amorphous InGaZnO4, O atom (bonded to 4 In at 2.09 to 2.32 Å), defect-free, quenched sample 8 by HSE06 on r2SCAN geometries (remark: such values missed their lab check; a learned potential made the glass) => ¹⁷O quadrupole coupling C_Q (eQV_zz/h) -2.07 MHz